Computed values

Task: estimate the r2SCAN+U+rVV10 result for CuTcAsO7 (P-1).
Answer: computed smallest valence-to-conduction band separation at the same k-point 2.23 eV

Task: estimate the r²SCAN result for Er₃Rh₂Ge₂Si (Cmcm, no. 63).
Answer: G-modulus 57 GPa and elastic modulus (E) 147 GPa

Task: estimate the r²SCAN result for a (010)-oriented surface of lanthanum bismuth oxide (La₃BiO₃) (Pnnm, no. 58).
Answer: ionization energy 2.06 eV

Task: estimate the PBE0 result for lithium aluminate (I4̄2d, no. 122).
Answer: ΔHf -2.83 eV atom⁻¹
In experiments on LiAlO2 (phase not stated), the formation enthalpy is -1190 kJ/mol (298 K).

Q: What does r²SCAN give for CsCu6P2 (I4/mmm)?
A: The cell volume per atom is 17.9 Å³ per atom.

Task: estimate the HSE result for the Zr-Au-Sn compound Zr₃Au₄Sn₄ (I4̄2m, no. 121).
Answer: computed smallest valence-to-conduction band separation at the same k-point 1.16 eV and computed band-gap energy (incl. SOC) 0.59 eV

Task: estimate the r²SCAN result for the Zr-W-Os compound Zr₃WOs₃ (R3̄, no. 148).
Answer: compression modulus 227 GPa

Q: What does r²SCAN give for lead magnesium titanium oxide (PbMg₃Ti₄O₁₂) (Im3̄, no. 204)?
A: The ΔHf is -2.98 eV atom⁻¹.

Task: estimate the r2SCAN+rVV10 result for Rb5LaBi4Te10 (C2/m).
Answer: compression modulus 29 GPa

Task: estimate the r²SCAN result for lanthanum oxide (La₃O) (P6₃/mcm, no. 193).
Answer: net magnetic moment μ 0.05 μB per atom

Q: What does r²SCAN give for sodium chromate (Fddd, no. 70)?
A: The compression modulus is 42 GPa.

Q: What does HSE give for potassium sodium lithium antimonide (KNaLi₄Sb₂) (R3̄m, no. 166)?
A: The computed bandgap is 1.59 eV.

Task: estimate the r2SCAN+rVV10 result for In₂TeSe₂ (I4₁md, no. 109).
Answer: ΔHf -0.58 eV atom⁻¹

Task: estimate the r2SCAN+rVV10 result for AgIn(CO3)2 (R-3).
Answer: density ρ 4.93 g cm⁻³, energy relative to the most stable decomposition products -53 meV per atom and atomisation energy per atom 5.25 eV atom⁻¹

Q: What does r²SCAN give for the Ca-Ni-Pd compound Ca₂NiPd₂ (Immm, no. 71)?
A: The G-modulus is 31 GPa and the elastic modulus (E) is 83 GPa.

Q: What does r2SCAN+rVV10 give for MgIn₄ON₄ (Pmc2₁, no. 26)?
A: The computed bandgap is 0.26 eV.

Q: What does r2SCAN+rVV10 give for indium zirconium telluride (InZrTe₂) (R3̄m, no. 166)?
A: The G-modulus is 21 GPa and the elastic modulus (E) is 54 GPa.

Task: estimate the r²SCAN result for the (150) surface of TaNb2B4 (Immm).
Answer: specific surface energy 2.92 J m⁻²

Task: estimate the r2SCAN+U result for Ba₂Sr₂Ni₈V₇MoO₃₂ (C2, no. 5).
Answer: density ρ 4.95 g cm⁻³ and energy relative to the most stable decomposition products 22 meV per atom

Q: What does r²SCAN give for a (0001)-oriented surface of radium palladium oxide (Ra₉Pd₆O₂) (R3̄, no. 148)?
A: The vacuum work function is 2.02 eV.

Task: estimate the r²SCAN result for a (210)-oriented surface of BaSrHfSnO₆ (F4̄3m, no. 216) (remark: may be polar).
Answer: specific surface energy 1.62 J m⁻²

Q: What does r²SCAN give for a (001)-oriented surface of hafnium gold aluminum nitride (Hf₇Au₆Al₂N₅) (Cm, no. 8)?
A: The molecular H₂O adsorption energy (DFT, r2SCAN) is -0.28 eV.

Q: What does r2SCAN+rVV10 give for chalcopyrite BeCN₂?
A: The computed smallest valence-to-conduction band separation at the same k-point is 4.31 eV.

Q: What does RPBE give for TiNb2S6 (P3m1) (remark: on (0001))?
A: The areal double-layer capacitance Cdl from DFT-RPBE is 10.9 μF/cm² and the potential of zero charge (RPBE) is 1.32 V.

Q: What does RPA, on RPBE's structures give for a (001)-oriented surface of Ta-Ni-Pd-Au compound TaNiPd₄Au₄ (Amm2, no. 38)?
A: The RPA adsorption energy of CO is -0.32 eV.

Q: What does r²SCAN give for the Pt-Cd compound Pt₅Cd₃ (I4/mmm, no. 139)?
A: The ΔHf is -0.31 eV atom⁻¹.

Q: What does r²SCAN give for O at infinite dilution in thorium titanium nitride (ThTiN₂) (Pnma, no. 62)?
A: The enthalpy of solution of O substituting for N is -5.21 eV, the solution energy of O on the N site at saturation is 0.82 eV and the ΔV per O-for-N substitution is 0.0 Å3.

Q: What does r²SCAN give for RbY₂Ti₂TaO₁₀ (P2₁/c, no. 14)?
A: The compression modulus is 84 GPa.

Q: What does HSE give for Mg₂Al₆B₂C₅ (R3̄c, no. 167)?
A: The computed bandgap is 1.40 eV.

Q: What does r²SCAN give for Nd2O2Te (I4/mmm)?
A: The ΔHf is -3.17 eV atom⁻¹.

Task: estimate the r2SCAN+U+rVV10 result for a (0001)-oriented surface of O1-nickel dioxide (nonmagnetic calculation).
Answer: ionization energy 8.77 eV

Task: estimate the the study of doping limits (r2SCAN, against HSE06's band edges) result for CsCuP₂S₆ (I4/mcm, no. 140).
Answer: p-type Fermi level limit above Ev 0.22 eV and CBM energy minus n-type Fermi-level pinning energy 1.45 eV